First-principles data

At the TASK level, interstitial hydrogen near the Si3N4/Si(001) heterointerface (0.5 Å into Si from interface 1, 1 N bond(s) at q = +1, 1 Si bond(s) at q = -1) (remark: one site in one model; a metastable level in HSE06; the H stays a proton, with its electrons on the stack's own atoms; its depth differs with its charge; the same calculation in HSE06 missed its lab check) shows a transition level above valence band of Si (+1/0) of 0.94 eV and a transition level above valence band of Si (0/-1) of 0.14 eV.

At the HISS level, an O vacancy near the interface of HfO2/SiO2 on Si(001) (0.1 Å into the amorphous HfO2 from interface 2, the first interface of SiO2 with HfO2, at a site bonded to 2 Hf + 1 Si) (remark: one site in one model; a metastable level in HSE06; the glass itself may hold the carrier; a nearby site is lower; a lower state of another sort isn't counted; the defect moves or rebonds away from this site; not converged with the cell's size; the same calculation in HSE06 missed its lab check) shows a transition level above valence band of Si (+1/0) of 0.14 eV.

According to HSE06, an N dangling bond (back-bonded to two Si) near the nitrided SiO2/Si(110) interface (in the silicon, 0.2 Å away from interface 2) (remark: one site in one model; the defect moves or rebonds away from this site; this method failed its lab check) has a transition level above valence band of Si (+1/0) of 0.59 eV, a transition level below conduction band of Si (+1/0) of 0.54 eV, a transition level above valence band of amorphous SiO2 (+1/0) of 4.23 eV and a transition level below conduction band of amorphous SiO2 (+1/0) of 3.24 eV.

At the HSE06 level, an O vacancy with added 2 H near the interface of Si4O5N2 on Si(001) (0.3 angstroms inside the Si4O5N2 (amorphous) from interface 1) (remark: one site in one model; one charge is only metastable; the passivant doesn't stay bonded at the defect; this method missed its lab check) shows a transition level above valence band of Si (+2/0) of -0.65 eV and a transition level above valence band of Si (+1/0) of -1.50 eV.

At the r²SCAN level, interstitial hydrogen near the HfO2/Si(001) heterointerface (Δz = 3.7 Å into Si from interface 1 (top (001) face, Si against HfO2), 2 Si bonded in the +1 state, 1 Si in the -1 state) (remark: one site in one model; a metastable level in HSE06; the same calculation in HSE06 missed its lab check) shows a transition level above valence band of Si (+1/0) of 0.52 eV.

At the HISS level, interstitial H near the interface of Hf0.5Zr0.5O2/SiO2 on Si(001) (6.5 Å into the Si from interface 1, the upper (001) face of Si against SiO2, bonded to 2 Si at charge +1, bonded to 1 Si at charge -1) (remark: one site in one model; a metastable level in HSE06; the same calculation in HSE06 missed its lab check) shows a transition level above valence band of Si (0/-1) of 0.97 eV.